Calculations on Ti2Ru (P-3m1, #164) with WC yield a density of states within about 0.2 eV of the Fermi energy of 1.044 states/eV per atom, a spin polarization ratio near the Fermi energy of -2.99 % and a maximum site-projected spin moment of 0.569 Bohr magnetons.
Calculations on RbK2ScCl6 (R-3, #148) (+0.5% uniaxial strain along [11-20]) with r2SCAN+D3(BJ) (remark: without LO-TO splitting) yield an ω_max(Γ) of 289 cm^-1.